We ran vdW-DF2 on LaCoIrGe2 (I-4m2) and found that its density of electronic states g(E) within roughly 0.2 eV on either side of the Fermi level is 0.817 states/eV per atom.
We ran HSE06 on tetragonal Hf-Zn-Bi compound HfZnBi (I4/mmm, tetragonal) (constrained to the TiZnBi lattice) and found that its density of electronic states g(E) within roughly 0.2 eV on either side of the Fermi level is 0.349 states/eV per atom.
When Ti2ZnSn (P4/mmm) is calculated with r2SCAN, the density of electronic states g(E) within roughly 0.2 eV on either side of the Fermi level is 0.906 states/eV per atom, the mean Fermi speed is 2.852 10⁵ m/s, the direction-averaged Drude plasma frequency is 3.920 eV, the basal-plane Drude plasma energy ħω_p is 4.197 eV, the ω$_p$ ∥ c is 3.296 eV and the direction-averaged resistivity scaling figure of merit (ρ$_{0λ}$) is 11.86 10⁻¹⁶ Ω m².
We ran rev-vdW-DF2 on monoclinic MoSTe (C2/m, monoclinic) and found that its density of electronic states g(E) within roughly 0.2 eV on either side of the Fermi level is 0.359 states/eV per atom.
When rhombohedral Sr-Cu compound SrCu (R$\bar{3}$m, rhombohedral) (uniaxial ε_[0001] = -3%, ε$_⊥$ = 0) is calculated with HSE06, the density of electronic states g(E) within roughly 0.2 eV on either side of the Fermi level is 0.460 states/eV per atom, the mean Fermi speed is 6.055 10⁵ m/s, the strain energy per atom is 3.036 meV atom⁻¹ and the σ (uniaxial, tension positive) is -1.089 GPa.
When hexagonal Ir-Ga compound IrGa (P6$_3$/mmc, hexagonal) is calculated with rSCAN, the density of electronic states g(E) within roughly 0.2 eV on either side of the Fermi level is 0.203 states/eV per atom and the mean Fermi speed is 5.787 10⁵ m/s.
When tetragonal Sc-Mo-Zn compound Sc$_2$MoZn (P4/mmm, tetragonal) is calculated with HISS, the density of electronic states g(E) within roughly 0.2 eV on either side of the Fermi level is 0.972 states/eV per atom and the mean Fermi speed is 3.970 10⁵ m/s.
We ran HSE06 on trigonal ZrMo$_2$AlN$_4$ (zirconium molybdenum aluminum nitride) (P3m1, trigonal) (constrained to the WMo$_2$AlN$_4$ lattice) and found that its density of electronic states g(E) within roughly 0.2 eV on either side of the Fermi level is 0.328 states/eV per atom.